Calculated properties

At the PBEsol level, EuAuTeF (space group P4/nmm) shows a polycrystalline shear wave velocity of 1.173 km s⁻¹ and a ΘD (elastic) of 143.7 K.
At the r2SCAN+D3(BJ) level, C₄H₉NO₂S (space group P1̄) (remark: doubtful: the cell isn't fully relaxed) shows an E_form of -0.44 eV per atom.